{"formula": "monoclinic Cs₂BaTe₂O₈", "sg": "Cm, #8", "xc": "diffusion Monte Carlo on cohesion (with LDA's fixed nodes)", "DMC cohesive energy [eV per atom]": 3.85}
{"formula": "LaPdCu2", "sg": "Pmma", "xc": "r2SCAN+rVV10", "B0 [GPa]": 100}
{"formula": "SbS2F6", "sg": "P21/c", "xc": "HSE", "calculated E_gap [eV]": 3.19}
{"formula": "rhombohedral TaSb₂₅Se₄₀", "sg": "R3, #146", "xc": "r2SCAN+rVV10", "density [g/cc]": 5.30, "E_compound − E_competing phases [meV per atom]": 66, "cohesive energy Ec [eV per atom]": 3.07}